Calculated properties

Crystal  System  Method  Remark  Energy relative to the P4/nmm structure [meV/atom]
trigonal YOF  initial space group R-3m  DFT-LDA  doubtful: it includes the strain energy of another functional's geometry  -22.40
zincblende InBi  -  DFT (PBE)  doubtful: it includes the strain energy of another functional's geometry  11.29